Simulation summary

| Formula | Space group | System | Functional | Remark | Result |
|---|---|---|---|---|---|
| MoAlOF2 | P4/mmm | in the MoInOF2 lattice | vdW-DF-cx | doubtful | maximum atom-resolved spin moment 0.000 μB |
| vanadium(IV) telluride (VTe2) | P-6m2 | FM state | DFT-HSE06 | - | maximum atom-resolved spin moment 1.486 μB |
| Cs2NaVI6 | P-3m1 | +4.5% shear, axes [1-100] and [0001] | r2SCAN+SOC | - | maximum atom-resolved spin moment 2.069 μB; largest orbital moment magnitude on any atom 0.038 μB |
| Au2CoGeS4 | Pmn2_1 | FM state | DFT-HSE06 | - | maximum atom-resolved spin moment 2.525 μB |